DFT-HSE06 gives Sc2GeO5 (C2/c) a theoretical band gap of 6.21 eV.
DFT-HSE06 gives Ag₂BeGeTe₄ (I-4) a theoretical band gap of 1.01 eV.
r²SCAN+U predicts that double perovskite NiO₆Sr₂U has a theoretical band gap of 1.70 eV.
Experiment gives O4SnW (Pnna) a band gap of 1.7 eV (α (orthorhombic), indirect, approximate). r²SCANh gives orthorhombic O₄SnW a theoretical band gap of 2.18 eV.